Ru(CH3)Cp(CO)2 adsorbed on Ru(0001) precovered with 7.5 NH per nm² (surface cell area 1.59 nm²) was studied in rev-vdW-DF2 (remark: the layer has a lower arrangement that the search missed), where its minimum Ru(ads)-Ru(surf) bond distance equals 2.81 Å, its shortest C–Ru bond length between adsorbate and surface equals 2.11 Å, its shortest O–Ru bond length between adsorbate and surface equals 2.20 Å, its d_max(Ru-C) within the adsorbate equals 2.39 Å, its longest C–C bond in the adsorbed species equals 1.45 Å and its C–O bond length in the adsorbate equals 1.25 Å.